CO adsorbed on bare W(110) (coverage 0.88 per nm², intact) was studied in vdW-DF2, where its shortest adsorbate–surface C–W distance equals 2.03 angstrom.